Ga₆PAs₂Sb₃ [P3m1, No. 156] by DFT (r2SCAN) → lowest optical phonon frequency at Γ (imaginary shown as negative) 34.46 cm^-1
Sr₂TaSnO₆ [C2/m, No. 12] by SevenNet-l3i5 (machine-learned potential) → lowest optical phonon frequency at Γ (imaginary shown as negative) 63.88 cm^-1
InTe [I4/mcm, No. 140] by DFT-PBEsol (remark: doubtful) → lowest optical phonon frequency at Γ (imaginary shown as negative) -37.17 cm^-1
InGa₂P₃ [C222, No. 21] by GFN1-xTB (tight binding) → lowest optical phonon frequency at Γ (imaginary shown as negative) 66.71 cm^-1
SiGe [P2₁/m, No. 11] by DFT-PBEsol → lowest optical phonon frequency at Γ (imaginary shown as negative) 78.08 cm^-1
InSe [Pnnm], on the lattice of InS by WC → lowest optical phonon frequency at Γ (imaginary shown as negative) 25.46 cm^-1
TiMo [Cmmm], -0.8% uniaxial strain along [010] by EAM (force field) (remark: doubtful: it relaxed to a cell whose proportions differ from the given one's by over 8%) → lowest optical phonon frequency at Γ (imaginary shown as negative) 119.7 cm^-1
YGaN₂ [P4̄m2, No. 115] by SevenNet-0 (machine-learned potential) → lowest optical phonon frequency at Γ (imaginary shown as negative) 149.7 cm^-1
Ge₃Si₃N₈ [C2, No. 5] by PET-OMat-S (machine-learned potential) → lowest optical phonon frequency at Γ (imaginary shown as negative) 180.1 cm^-1
CdHg₆Se₃Te₄ [R3m, No. 160] by PET-OMat-S (machine-learned potential) → lowest optical phonon frequency at Γ (imaginary shown as negative) 13.90 cm^-1
PdIn₂Si₂ [P3̄m1, No. 164] by PET-OMAD-S (machine-learned potential) → lowest optical phonon frequency at Γ (imaginary shown as negative) 44.58 cm^-1
Al₂PSb [R3̄m, No. 166] by PET-OMat-S (machine-learned potential) → lowest optical phonon frequency at Γ (imaginary shown as negative) 99.82 cm^-1
BaCaO₂ [P4/mmm, No. 123], on the lattice of BaSrO2 by DFT-PBE → lowest optical phonon frequency at Γ (imaginary shown as negative) -211.5 cm^-1, mean clamped-ion dielectric constant 4.105
LiBiCl₄ [C2/m, No. 12] by PET-MAD-S 1.6+D3(BJ) (machine-learned potential) → lowest optical phonon frequency at Γ (imaginary shown as negative) 64.78 cm^-1
Sr₃Ga [Fm3̄m, No. 225] by DFT-PBEsol → lowest optical phonon frequency at Γ (imaginary shown as negative) 48.52 cm^-1
AlBN₂ [Pmmn, No. 59], at 6 GPa by rev-vdW-DF2 → lowest optical phonon frequency at Γ (imaginary shown as negative) -382.1 cm^-1
SmLa [R3̄m, No. 166] by PET-OMat-S (machine-learned potential) → lowest optical phonon frequency at Γ (imaginary shown as negative) 33.39 cm^-1
CuSe, isolated sheet by DFT-PBE → lowest optical phonon frequency at Γ (imaginary shown as negative) 106.6 cm^-1
tetragonal SrC2 [I4/mmm] by PET-OMat-S (machine-learned potential) → lowest optical phonon frequency at Γ (imaginary shown as negative) 170.5 cm^-1
In₂GaAs₂Sb [P3̄m1, No. 164] by DFT (r2SCAN) → lowest optical phonon frequency at Γ (imaginary shown as negative) 49.62 cm^-1
Y₄GaN₅ [R3m, No. 160] by PET-MAD-S 1.6 (machine-learned potential) → lowest optical phonon frequency at Γ (imaginary shown as negative) 48.07 cm^-1
FeCoB2 [Amm2] by SevenNet-0 (machine-learned potential) → lowest optical phonon frequency at Γ (imaginary shown as negative) 182.8 cm^-1
cubic ZrN, +1.5% biaxial strain in the (001) plane by DFT-PBE → lowest optical phonon frequency at Γ (imaginary shown as negative) 437.5 cm^-1
AlTaO4 [P-4m2] by DFT (LDA) → lowest optical phonon frequency at Γ (imaginary shown as negative) -78.95 cm^-1, mean clamped-ion dielectric constant 5.417, static refractive index n(0) averaged over directions 2.327, optical anisotropy Δn (ne − no) -0.286